DFT results

formula	space group	system	method	remark	result
substrate-free HfO2 film with a thickness of 8 cation layers, cut parallel to the (110) plane of the polar Pca21 crystal	-	c-axis polarization, 1 NH3 added to each side of the slab, in-plane cell area 36 Å²	PBEsol on r2SCAN+rVV10 geometries	not checked against measurements	specific surface energy (mean of both faces, relative to the crystal and free NH3 at 0 K) 1.02 J m-2; relative energy (references: bulk monoclinic P21/c and free NH3, 0 K) 351.8 meV per cation; total energy of the corresponding bulk phase relative to the bulk m-phase (P21/c) 60.0 meV per cation; ΔE_ads per NH3 vs. the bare slab (exothermic if negative) -1.496 eV
bare amorphous InGaZnO4	-	surface Ga atom (bonded to 4 O, and to C of the adsorbate; 0.9 Å below the adsorbate-free surface's top heavy atom) beside intact adsorbed MgCp2, coverage 0.86 per nm²	r2SCAN ΔSCF on r2SCAN+rVV10 geometries	its lab check passed, but had no case like this; one small patch, and a learned potential made the glass; partly dissociated, with a bond stretched by over 18%; its calibration, in a metal, may not carry over; at best metastable, as a reacted form is lower	gallium 2p3/2 ionisation energy referred to the adsorbate-free surface's vacuum level after calibration against a single measured line 1122.82 eV
gas-phase ion-pair formation e⁻ + GeCl4(NHMe2) → GeCl4⁻ + HNMe2⁺ + e⁻	-	-	r2SCAN-D4//ωB97X-D3(BJ)	not checked against measurements	thermochemical threshold at 0 K 6.22 eV
amorphous In-Ga-O with In:Ga = 1:2	-	O atom (bonded to 2 In and 2 Ga; 2.22 Å from the defect) at an O vacancy (charge +2; the missing O was bonded to 2 In and 1 Ga; nearest metals Ga at 2.1 Å, In at 2.4 Å, In at 2.7 Å, Ga at 3.0 Å and Ga at 3.4 Å)	HSE06 on r2SCAN geometries	such values missed their lab check; a learned potential made the glass	¹⁷O quadrupole coupling constant (C_Q) 2.22 MHz
bare α-Al2O3 (0001) substrate	-	Cl atom (bonded to Ti, and to Al of the surface; Cl-Ti 2.47 Å, Cl-surface Al 2.27 Å) of intact adsorbed TiCl4, adsorbed at an areal density of 0.73/nm²	r2SCAN+rVV10	partly dissociated, with a bond stretched by over 18%	vertical distance above the highest heavy atom of the adsorbate-free surface 2.5 Å
Ni3Si (nickel silicide)	#221	Si(Ni)	PBEsol + dilute-defect thermodynamics	not checked against measurements; uses lower magnetic states in which it wasn't relaxed	apparent defect formation energy at 300 °C, stoichiometric composition 1.18 eV; apparent activation energy of defect formation at 300 °C for a 0.2 at.% Ni excess 2.37 eV; apparent activation energy of defect formation at 300 °C for a 0.2 at.% Si excess 0.00 eV
one oxygen atom introduced into the amorphous W2N structure	-	individual cell, highest-lying saddle on the easiest path for long-range transport, W at 1.96, 2.03, 2.05 Å, zero-point vibrational energy omitted	r2SCAN meta-GGA	not checked against measurements; a cell of the glass isn't fully settled; one hop may have a higher saddle; for H in metallic glasses such barriers are mostly above the measured ones; a learned potential made the glass	overall activation barrier per atom for permeation from triplet O2 in the gas phase -0.92 eV; diffusion energy barrier 2.04 eV
two-layer vdW heterostructure stacked AbA CbC with WSe2 beneath MoSSe (S-Mo-Se from the bottom)	-	stacking sequence read from the bottom up, capital letters denote anions, lattice-matched by strain	rev-vdW-DF2 with spin-orbit coupling	not checked against measurements	VB edge position at K relative to E_vac on the upper side -4.469 eV; share of the VBM partial charge density in layer 1 from the bottom 99 %; share of the VBM partial charge density in layer 2 from the bottom 1 %; K-point conduction-band minimum (CBM) measured from the upper-surface vacuum level -4.025 eV; layer-projected weight of the conduction band minimum (CBM) on layer 1 from the bottom 0.00 %; layer-projected weight of the conduction band minimum (CBM) on layer 2 from the bottom 100 %